| Formula | Space group | Functional | Remark | ΔH_mix relative to VAu2 (Cmcm) and VCu2 (Cmcm) [meV atom⁻¹] |
|---|---|---|---|---|
| V2Cu3Au intermetallic | Pm | r2SCAN | doubtful: it includes the strain energy of another functional's geometry | 12.62 |